Calculated properties

formula, case, theory, shortest bond from adsorbate N to surface C [Å]
"atomic N adsorbed on bare diamond(100), with symmetric dimers (2×1)", surface concentration 0.99E14 cm-2, r²SCAN+rVV10, 1.45